When ZrMo2C [Cmmm] is calculated with vdW-DF-cx, the DOS near EF (about ±0.2 eV) is 0.855 states/eV per atom and the average vF is 3.253 10⁵ m/s.
When Ga₃AlN₃As [P3m1] (+1.2% shear, axes [11̄00] and [112̄0]) is calculated with LDA, the DOS near EF (about ±0.2 eV) is 0.133 states/eV per atom, the E_strained − E_unstrained is 0.534 meV/atom and the τ is 1.061 GPa.
When BaMgIn₃ [I4̄m2] (+0.5% isotropic strain within the (001) plane) is calculated with PBEsol, the DOS near EF (about ±0.2 eV) is 0.334 states/eV per atom, the E_strained − E_unstrained is 0.363 meV/atom and the average in-plane stress (σxx + σyy)/2 (tensile > 0) is 0.357 GPa.
When ScAg₅ [F4̄3m] is calculated with PBEsol, the DOS near EF (about ±0.2 eV) is 0.608 states/eV per atom, the Hill shear modulus is 33.32 GPa, the polycrystalline Young's modulus (Hill) is 90.59 GPa, the C11 is 142.7 GPa, the C12 is 89.88 GPa and the C44 is 38.93 GPa.
We ran LDA on Ti4NiCu3 [P4mm] and found that its DOS near EF (about ±0.2 eV) is 0.621 states/eV per atom.
We ran r²SCAN on Cu₂HgGeSe₂Te₂ [Fmm2] (+0.8% isotropic strain within the (010) plane) and found that its DOS near EF (about ±0.2 eV) is 0.088 states/eV per atom, its E_strained − E_unstrained is 1.051 meV/atom and its average in-plane stress (σxx + σyy)/2 (tensile > 0) is 0.790 GPa.
When CaAgYZn [P4mm] is calculated with HSE06 (remark: doubtful), the DOS near EF (about ±0.2 eV) is 0.606 states/eV per atom.
We ran HSE06 on MgZnSi [F4̄3m] and found that its DOS near EF (about ±0.2 eV) is 0.127 states/eV per atom, its Hill shear modulus is 33.95 GPa, its polycrystalline Young's modulus (Hill) is 87.49 GPa, its C11 is 100.2 GPa, its C12 is 53.20 GPa and its C44 is 43.42 GPa.
When Ti₂AlN MAX phase (+1% (0001) biaxial strain, out-of-plane dimension fixed) is calculated with r2SCAN+D3(BJ), the DOS near EF (about ±0.2 eV) is 0.452 states/eV per atom, the E_strained − E_unstrained is 3.300 meV/atom and the average in-plane stress (σxx + σyy)/2 (tensile > 0) is 4.038 GPa.
We ran LDA on MoPt3 [Pmmm] and found that its DOS near EF (about ±0.2 eV) is 0.743 states/eV per atom and its average vF is 5.187 10⁵ m/s.
When NbRu₃ [P6₃/mmc] (lattice parameters set to VRu₃ values) is calculated with r2SCAN+SOC, the DOS near EF (about ±0.2 eV) is 1.150 states/eV per atom.
We ran HSE06 on Ta₅Pt₃ [Cmmm] and found that its DOS near EF (about ±0.2 eV) is 0.541 states/eV per atom, its Hill shear modulus is 75.86 GPa, its polycrystalline Young's modulus (Hill) is 206.5 GPa, its polycrystalline Poisson's ratio ν (Hill average) is 0.361, its longitudinal sound velocity vl (polycrystalline) is 4.339 km/s and its isotropic aggregate VS is 2.024 km/s.
When TiTa₂Sb [P4₂/mmc] (lattice parameters set to TiV₂Sb values) is calculated with BEEF-vdW, the DOS near EF (about ±0.2 eV) is 0.973 states/eV per atom.
We ran LDA on ordered Sn₀.₂₅Ge₀.₇₅ [P4̄m2] (+2.25% shear, axes [110] and [001]) and found that its DOS near EF (about ±0.2 eV) is 0.061 states/eV per atom, its E_strained − E_unstrained is 1.830 meV/atom and its τ is 1.025 GPa.
We ran r²SCAN on Al₃Zr [P4/mmm] and found that its DOS near EF (about ±0.2 eV) is 0.685 states/eV per atom, its Drude plasma energy ħω_p averaged over directions is 5.933 eV, its Drude ħω_p (ab-plane component) is 5.963 eV, its directionally averaged resistivity–mean free path product is 9.489 10⁻¹⁶ Ω m², its ρ0λ within the basal plane is 9.290 10⁻¹⁶ Ω m² and its c-axis resistivity–mean free path product is 9.914 10⁻¹⁶ Ω m².
When fluorite-type CoSi₂ is calculated with LDA, the DOS near EF (about ±0.2 eV) is 0.338 states/eV per atom and the average vF is 7.601 10⁵ m/s.
We ran r²SCAN on VZn₂Al [P4/mmm] and found that its DOS near EF (about ±0.2 eV) is 0.297 states/eV per atom and its average vF is 4.916 10⁵ m/s.
When TiVGe [I4/mmm] (uniaxially strained by +1% along [100]) is calculated with r2SCAN+SOC, the DOS near EF (about ±0.2 eV) is 0.519 states/eV per atom.
When Ti₂W₂CN [I4̄m2] is calculated with LDA (VWN), the DOS near EF (about ±0.2 eV) is 0.734 states/eV per atom.
When VAu [P4/nmm] (pressure: 4 GPa) is calculated with LDA (VWN), the DOS near EF (about ±0.2 eV) is 1.362 states/eV per atom, the average vF is 2.063 10⁵ m/s, the spin polarisation of the electronic states near the Fermi level is 4.61 % and the maximum local spin moment is 0.215 μ_B.
When Ta₅Ru [C2/m] (uniaxially strained by -1.5% along [010]) is calculated with r²SCAN, the DOS near EF (about ±0.2 eV) is 0.684 states/eV per atom, the E_strained − E_unstrained is 2.563 meV/atom and the axial stress under uniaxial loading (tensile positive) is -3.286 GPa.
We ran HSE03 on Rh₂ZnIn [P4/mmm] and found that its DOS near EF (about ±0.2 eV) is 0.278 states/eV per atom and its average vF is 7.208 10⁵ m/s.
We ran HSE06 on YPdGa2 [R-3m] and found that its DOS near EF (about ±0.2 eV) is 0.343 states/eV per atom and its average vF is 6.669 10⁵ m/s.
We ran optB88-vdW on A15 V3Pt [Pm-3n] and found that its DOS near EF (about ±0.2 eV) is 1.480 states/eV per atom.